Simulation summary

r2SCAN+rVV10 run on Ni5SbTe2 (I4/mmm) finished: density = 8.25 g/cm³, energy above the convex hull of competing phases = -9 meV atom⁻¹, cohesive energy = 4.20 eV/atom, DOS at E_F = 0.64 per eV per atom